{"formula": "CoPtSi4", "sg": "P4/mmm", "xc": "r²SCAN", "remark": "doubtful: the cell and its end members may not have kept one structure", "ΔH_mix relative to CoSi2 (Fm-3m) and PtSi2 (Fm-3m) [meV atom⁻¹]": -17.82}